- La3ZnO (Cmcm): r²SCAN+rVV10 elastic constant (C44) 24.3 GPa, elastic constant (C55) 32.0 GPa, elastic constant (C66) 23.4 GPa
- BaPdGa6 (P4/mmm, tetragonal): r²SCAN elastic constant (C11) 117 GPa, elastic constant (C12) 30.9 GPa, elastic constant (C13) 48.5 GPa, elastic constant (C33) 128 GPa, elastic constant (C44) 31.5 GPa, elastic constant (C66) 29.5 GPa
- Ba3Al2SnSi (Imm2, orthorhombic): r²SCAN elastic constant (C44) 20.2 GPa, elastic constant (C55) 14.5 GPa, elastic constant (C66) 31.1 GPa
- MgCu5 (C2/m): r²SCAN elastic constant (C46) -0.8 GPa
- LaMg4Cu (P-62m, hexagonal): r²SCAN elastic constant (C11) 61.8 GPa, elastic constant (C12) 28.9 GPa, elastic constant (C13) 43.6 GPa, elastic constant (C33) 60.4 GPa, elastic constant (C44) 40.0 GPa
- SrCa2Ga2Al2 (R-3m, rhombohedral): r²SCAN elastic constant (C11) 105 GPa, elastic constant (C12) 17.3 GPa, elastic constant (C13) 21.8 GPa, elastic constant (C33) 24.3 GPa, elastic constant (C44) 26.7 GPa, elastic constant (C14) 2.6 GPa
- Sr2ScF7 (P21/c, monoclinic): r²SCAN elastic constant (C11) 97.3 GPa, elastic constant (C12) 55.4 GPa, elastic constant (C13) 53.8 GPa, elastic constant (C22) 136 GPa, elastic constant (C23) 61.9 GPa, elastic constant (C33) 130 GPa
- CaPtGa (Pnma): r²SCAN elastic constant (C11) 119 GPa, elastic constant (C12) 69.0 GPa, elastic constant (C13) 68.7 GPa, elastic constant (C22) 126 GPa, elastic constant (C23) 92.6 GPa, elastic constant (C33) 129 GPa
- V2Ni5Pt5 (C2/m): r²SCAN elastic constant (C44) 132 GPa, elastic constant (C55) 123 GPa, elastic constant (C66) 133 GPa, elastic constant (C15) -1.5 GPa, elastic constant (C25) 9.0 GPa, elastic constant (C35) -13.4 GPa
- IrSbSe (Pca21, orthorhombic): r²SCAN elastic constant (C44) 78.3 GPa, elastic constant (C55) 75.2 GPa, elastic constant (C66) 78.5 GPa
- Na2S2O7 (P-1): r²SCAN elastic constant (C45) -6.3 GPa, elastic constant (C46) 0.0 GPa, elastic constant (C56) 2.3 GPa
- La4PTe2S (P2/m, monoclinic): r²SCAN+rVV10 elastic constant (C46) 24.3 GPa
- Ti3VPt12 (P4/mmm, tetragonal): r²SCAN elastic constant (C11) 363 GPa, elastic constant (C12) 203 GPa, elastic constant (C13) 198 GPa, elastic constant (C33) 364 GPa, elastic constant (C44) 144 GPa, elastic constant (C66) 148 GPa
- La4IrGe2 (C2/m, monoclinic): r²SCAN elastic constant (C44) 31.3 GPa, elastic constant (C55) 26.5 GPa, elastic constant (C66) 29.9 GPa, elastic constant (C15) 3.7 GPa, elastic constant (C25) -9.9 GPa, elastic constant (C35) -1.2 GPa
- ZrPd7 (I4/mmm): r²SCAN elastic constant (C11) 235 GPa, elastic constant (C12) 149 GPa, elastic constant (C13) 154 GPa, elastic constant (C33) 238 GPa, elastic constant (C44) 92.1 GPa, elastic constant (C66) 93.8 GPa
- C20H17N3O3 (P1, triclinic): r²SCAN+rVV10 elastic constant (C45) 1.6 GPa, elastic constant (C46) -1.9 GPa, elastic constant (C56) -3.2 GPa
- ScZrAu2Ga2 (P-6m2, hexagonal): r²SCAN elastic constant (C11) 228 GPa, elastic constant (C12) 99.9 GPa, elastic constant (C13) 92.2 GPa, elastic constant (C33) 129 GPa, elastic constant (C44) 60.6 GPa
- Ag2PTeSe4 (P1, triclinic): r²SCAN+rVV10 elastic constant (C24) -4.5 GPa, elastic constant (C25) 1.2 GPa, elastic constant (C26) -8.1 GPa, elastic constant (C34) -1.8 GPa, elastic constant (C35) 2.7 GPa, elastic constant (C36) -4.4 GPa
- Ni3PtGa2 (Cmmm, orthorhombic): r²SCAN elastic constant (C44) 60.7 GPa, elastic constant (C55) 116 GPa, elastic constant (C66) 79.2 GPa
- RuZnSn4 (I4/mcm, tetragonal): r²SCAN elastic constant (C11) 168 GPa, elastic constant (C12) 40.3 GPa, elastic constant (C13) 51.1 GPa, elastic constant (C33) 210 GPa, elastic constant (C44) 37.7 GPa, elastic constant (C66) 55.9 GPa
- TiVS3 (R-3): r²SCAN elastic constant (C11) 154 GPa, elastic constant (C12) 47.8 GPa, elastic constant (C13) 65.4 GPa, elastic constant (C33) 161 GPa, elastic constant (C44) 77.7 GPa, elastic constant (C14) -11.1 GPa
- Ti3InN (Cmcm, orthorhombic): r²SCAN elastic constant (C11) 290 GPa, elastic constant (C12) 73.1 GPa, elastic constant (C13) 98.8 GPa, elastic constant (C22) 183 GPa, elastic constant (C23) 114 GPa, elastic constant (C33) 257 GPa
- Na2PtSe2 (Cmc21, orthorhombic): r²SCAN elastic constant (C44) 17.2 GPa, elastic constant (C55) 7.4 GPa, elastic constant (C66) 11.7 GPa
- C10H12Br10S8 (P-1): r²SCAN+rVV10 elastic constant (C11) 22.5 GPa, elastic constant (C12) 11.1 GPa, elastic constant (C13) 6.2 GPa, elastic constant (C22) 18.4 GPa, elastic constant (C23) 3.5 GPa, elastic constant (C33) 26.4 GPa
- MgTi3C (Pm-3m): r²SCAN elastic constant (C11) 299 GPa, elastic constant (C12) 60.0 GPa, elastic constant (C44) 97.8 GPa
- CuAuGa2O4 (P-6m2): r²SCAN elastic constant (C11) 265 GPa, elastic constant (C12) 100 GPa, elastic constant (C13) 109 GPa, elastic constant (C33) 487 GPa, elastic constant (C44) 30.0 GPa
- La5Au4Zn (P4/mmm, tetragonal): r²SCAN elastic constant (C11) 94.2 GPa, elastic constant (C12) 54.1 GPa, elastic constant (C13) 50.9 GPa, elastic constant (C33) 90.9 GPa, elastic constant (C44) 21.0 GPa, elastic constant (C66) 24.5 GPa
- FePt2Cu (Pmmm, orthorhombic): r²SCAN elastic constant (C44) 114 GPa, elastic constant (C55) 64.5 GPa, elastic constant (C66) 110 GPa
- Mn3Nb(PO4)4 (P1, triclinic): r²SCAN+U elastic constant (C24) -1.1 GPa, elastic constant (C25) -2.5 GPa, elastic constant (C26) 0.8 GPa, elastic constant (C34) -2.7 GPa, elastic constant (C35) 15.2 GPa, elastic constant (C36) -0.5 GPa
- YIn2GeTe4 (P2/m): r²SCAN+rVV10 elastic constant (C46) 14.4 GPa
- La2Pd2Sn (Immm, orthorhombic): r²SCAN elastic constant (C44) 15.8 GPa, elastic constant (C55) 29.5 GPa, elastic constant (C66) 36.7 GPa
- ordered GaSb0.25As0.75 (P-43m, cubic): r²SCAN+rVV10 elastic constant (C11) 109 GPa, elastic constant (C12) 48.4 GPa, elastic constant (C44) 55.1 GPa